First-principles data

formula & symmetry & case & functional & result \\
\hline
FeAl3 & P42/mnm & at 300 K & DFT (r2SCAN) & cubic-to-harmonic force ratio in percent at classical thermal displacements 13; percent of heat-carrying phonon scattering due to four-phonon processes 6; wave-like tunneling share of κ$_L$ in percent 4 \\
CdC2H3PO3·H2O & Pmn21 & - & r2SCAN and r2SCAN+rVV10 & refractive index for polarisation parallel to the a-axis 1.615; refractive index for polarisation parallel to the b-axis 1.689; refractive index for light polarized along the c axis 1.717 \\